Simulation summary

PBEsol run on CdZnBaCs2S4 [Cm] finished: E_mix (ref. Cs2BaZn2S4 and Cs2BaCd2S4, both C2/m) = 8.756 meV per atom